Simulation summary

Calculations on a neutral B vacancy defect (VB) (site 1 of 2) in B3 Ca4 O10 Pr1 [No. 8] (36-atom supercell, referenced to the pure elements) with GGA-PBEsol yield an energy of formation of 6.95 eV.
With r²SCAN, we obtain for a neutral Pd vacancy defect (VPd) in Fe2 Ni8 Pd1 Pt1 [No. 123] (supercell of 48 atoms) an electronic density of states near the Fermi level (within about 0.4 eV) of 0.785 states/eV per atom, a near-EF spin polarization of -60.10 %, a net magnetic moment of the simulation cell (spin only) of 50.83 Bohr magnetons and a maximum local spin moment of 3.208 Bohr magnetons.
With SevenNet-0 (machine-learned potential), we obtain for MgCdZr6 [Cmmm] a G_Hill of 8.98 GPa, an E_VRH of 26.10 GPa, a highest zone-center phonon frequency of the computed cell of 227.3 1/cm, a mixing energy relative to MgZr3 and CdZr3 in the I4/mmm structure of 6.838 meV per atom, a Poisson's ratio (Hill) of 0.453 and an aggregate compressional wave velocity VP of 4.080 km/s.
With GGA-PBEsol, we obtain for Al substituting for Ga in PdNiGa [P4/nmm] (1 in 8) a substitutional energy of -0.37 eV.
Calculations on Ba3Ag7In2 [R-3m] with r²SCAN yield a volume of 25.7 Å^3/atom.
Calculations on a neutral Co antisite on the Cu site (CoCu) (site 4 of 5) in Co2 Cu5 Ni1 [No. 25] (supercell of 32 atoms) with PBEsol+DMFT yield a maximum PM-phase persistent d-shell moment of 1.159 Bohr magnetons and a maximum instantaneous local moment of a d shell of 1.667 Bohr magnetons.
Calculations on the (100) surface of S1 Sb4 Sc5 [No. 139] (8.1 Å thick) with r²SCAN yield a γ_surf of 1.03 J/m².
With BEEF-vdW, we obtain for Fe1 Ni2 Pt1 [No. 139] an electronic density of states near the Fermi level (within about 0.2 eV) of 1.018 states/eV per atom, an average vF of 2.400 10⁵ m/s, a near-EF spin polarization of -66.65 % and a maximum local spin moment of 2.928 Bohr magnetons.
Calculations on a neutral Ni vacancy defect (Va_Ni) (next to 12 Ni) in Ni7 V1 [No. 225] (supercell of 32 atoms) with r²SCAN (remark: doubtful) yield an electronic density of states near the Fermi level (within about 0.4 eV) of 0.946 states/eV per atom, a near-EF spin polarization of -66.04 %, a net magnetic moment of the simulation cell (spin only) of 9.338 Bohr magnetons and a maximum local spin moment of 1.042 Bohr magnetons.
With SOGGA, we obtain for substitutional Mg on the Li site (MgLi) in Cl2 Li1 [No. 2] (sublattice concentration 1/8) (remark: doubtful) a calculated maximum gap around the Fermi energy of 1.820 eV.
With PBEsol+DMFT, we obtain for CuAl2-type iron distannide (remark: not the ground state) a maximum PM-phase persistent d-shell moment of 1.449 Bohr magnetons and a maximum instantaneous local moment of a d shell of 2.150 Bohr magnetons.
Calculations on substitutional Sb on the As site (SbAs) in As1 P1 [No. 11] (sublattice concentration 1/16) with rVV10 yield an electronic density of states near the Fermi level (within about 0.4 eV) of 0.185 states/eV per atom.